free-standing (001) slab of monoclinic (P21/c) HfO₂ with 6 cation layers, NH₃ uptake: 2 per 26 Å² per face; HSE06 on r²SCAN+rVV10 geometries (remark: not checked against measurements; sensitive to the arrangement of H; the k-mesh can miss a band edge); Eea relative to the bulk conduction-band edge (mean of both sides) -0.45 eV
isolated TiO₂(112) slab of 6 cation layers cleaved from bulk anatase (I41/amd), after replacement of 1 O with 1 NH per 29 Å² on each of the two surfaces; one-shot HSE06 on r²SCAN+rVV10 orbitals and geometries (remark: not checked against measurements; sensitive to the arrangement of H; one-shot gaps come out too wide in this compound; the k-mesh can miss a band edge); electron affinity averaged over both surfaces 3.65 eV; theoretical E_gap (counting any surface states) 3.47 eV
free-standing (111) slab of monoclinic (P21/c) Hf₀.₅Zr₀.₅O₂ with 5 cation layers, ordering: alternating Hf/Zr planes, biaxial strain: +1.5%, adsorbates: none; one-shot HSE06 on r²SCAN+rVV10 orbitals and geometries (remark: not checked against measurements; the k-mesh can miss a band edge); Eea relative to the bulk conduction-band edge (mean of both sides) 2.52 eV
free-standing (0001) film of 4 cation layers cut from hexagonal (P-3m1) La2O3, indices referred to a 3.9 × 3.9 × 6.1 Å cell, in-plane lattice parameters optimized, as-cut areas used, clean surfaces; one-shot HSE06 on r²SCAN+rVV10 orbitals and geometries (remark: not checked against measurements; the k-mesh can miss a band edge); Eea relative to the bulk conduction-band edge (mean of both sides) 1.02 eV
freestanding (001)-oriented ZrO₂ thin film 3 cation layers thick, cut from the ferroelectric orthorhombic Pca2_1 phase, polarization along c, 1 OH⁻ adsorbed on the positive surface and 1 H⁺ on the negative surface per 27 Å² cell; r²SCAN+rVV10 (remark: not checked against measurements; sensitive to the arrangement of H; the k-mesh can miss a band edge); depth of the bulk conduction band minimum below the vacuum level of the positive polar face 2.50 eV; electron affinity χ of the negatively poled surface, referenced to the bulk conduction band minimum 2.75 eV